We ran HSE06 on Ac1 Cl1 H2 O2 (P21/m) and found that its calculated bandgap is 6.39 eV.